PBEsol ΔSCF on HSE06 geometries run on amorphous ZrO2 on amorphous Al2O3, Zr atom (bonded to 6 O at 2.04 to 2.31 Å; 3.6 Å from the defect's centre; 3.6 Å into the amorphous ZrO2 from the interface) at an O vacancy (charge +2; 4.2 Å into the amorphous ZrO2 from the interface) in a stack (remark: atoms' shifts narrowly missed their lab check; one small model of the interface; includes a wider rearrangement of the stack; atoms move off their sites) finished: Zr 3d chemical shift from the average binding energy in the bulk-like region of the amorphous ZrO2 in the absence of the defect = 0.32 eV, ΔE_init(Zr 3d) relative to the mean binding energy inside defect-free a-ZrO2 = 0.28 eV, Zr 3d binding energy shift arising from final-state effects, relative to the average line inside the amorphous ZrO2 in the absence of the defect = 0.04 eV
PBEsol ΔSCF on r²SCAN geometries run on monoclinic HfO2, Zr–F defect pair (Zr_Hf–F_O), charge +1, on the O site with 3 Hf at 2.04 to 2.14 Å, atom: Zr with 6 O at 2.04 to 2.22 Å and 1 F at 2.30 Å, part of the defect (remark: such values missed their lab check, which had only other elements) finished: Zr 3d core-level binding energy shift relative to substitutional Zr on the Hf site in charge state 0 = 0.41 eV
HSE06 ΔSCF on r²SCAN geometries run on hexagonal La2O3 (P-3m1, trigonal), Zr–N defect pair (Zr_La–N_O), charge 0, on the O site with 4 La at 2.37 to 2.45 Å, atom: Zr with 1 N at 1.97 Å and 3 O at 2.05 Å, part of the defect (remark: such values missed their lab check, which had only other elements) finished: Zr 3d core-level binding energy shift relative to substitutional Zr on the La site in charge state +1 = -0.94 eV
PBEsol ΔSCF on HSE06 geometries run on Hf0.5Zr0.5O2 (orthorhombic, (100) orientation) on SiO2 (amorphous), Zr atom (bonded to 1 H at 2.04 Å and 6 O at 2.05 to 2.28 Å; bonded to the added H; 1.4 Å into the orthorhombic Hf0.5Zr0.5O2 from the interface) at an O vacancy with added 2 H (charge 0; 0.3 Å into the amorphous SiO2 from the interface) in a stack (remark: atoms' shifts narrowly missed their lab check; one small model of the interface; the alloy is an ordered stand-in; atoms move off their sites) finished: Zr 3d core-level shift relative to the same atom in the defect-free structure = -0.14 eV, initial-state contribution to the Zr 3d core-level shift relative to the same atom without the defect = -0.04 eV, final-state relaxation contribution to the Zr 3d BE shift vs. the same atom with no defect = -0.10 eV
HSE06 ΔSCF on r²SCAN geometries run on cubic Y2O3 (Ia-3, cubic), vacancy–Zr defect pair (V_Y–Zr_Y), charge -2, on the Y site with 6 O at 2.28 Å and the Y site with 6 O at 2.25 to 2.33 Å, atom: Zr with 6 O at 1.99 to 2.29 Å, part of the defect (remark: such values missed their lab check, which had only other elements) finished: Zr 3d core-level binding energy shift relative to substitutional Zr on the Y site in charge state +1 = -1.11 eV
PBEsol ΔSCF on HSE06 geometries run on a-ZrO2/a-SiO2 stack, Zr atom (bonded to 6 O at 1.95 to 2.46 Å and 1 H at 1.98 Å; bonded to the added H; 1.4 Å into the amorphous ZrO2 from the interface) at interstitial H (charge -1; 3.1 Å into the amorphous ZrO2 from the interface) in a stack (remark: atoms' shifts narrowly missed their lab check; one small model of the interface) finished: Zr 3d core-level shift relative to the same atom in the defect-free structure = -0.54 eV, initial-state contribution to the Zr 3d core-level shift relative to the same atom without the defect = -0.40 eV, final-state relaxation contribution to the Zr 3d BE shift vs. the same atom with no defect = -0.14 eV
r²SCAN ΔSCF on HSE06 geometries run on Hf0.5Zr0.5O2/SiO2 on a (001)-oriented silicon substrate, Zr atom (bonded to 6 O at 1.96 to 2.35 Å; 2.0 Å from the defect's centre; 0.3 Å into the amorphous SiO2 from the SiO2/Hf0.5Zr0.5O2 interface nearest the channel's lower face) at an O vacancy (charge 0; 0.1 Å into the amorphous SiO2 from the SiO2/Hf0.5Zr0.5O2 interface nearest the channel's lower face) in a stack (remark: atoms' shifts narrowly missed their lab check; one small model of the interface; a final state kept from drawing electrons into an empty level; includes this model's interface dipole) finished: Zr 3d chemical shift from the average binding energy in the bulk-like region of the amorphous Hf0.5Zr0.5O2 in the absence of the defect = -0.95 eV
r²SCAN ΔSCF run on m-ZrO2, N–C defect pair (N_O–C_O), charge +3, on the O site with 3 Zr at 2.05 to 2.16 Å, atom: Zr with 5 O at 2.02 to 2.12 Å, 1 N at 2.37 Å and 1 C at 2.49 Å, 2.4 Å from the defect (remark: such values missed their lab check, which had only other elements) finished: Zr 3d core-level shift (CLS) referenced to the ideal bulk crystal = 0.78 eV, initial-state component of the zirconium 3d XPS chemical shift, referenced to the defect-free host = 0.79 eV, screening contribution to the Zr 3d binding-energy shift with respect to the pristine crystal = -0.01 eV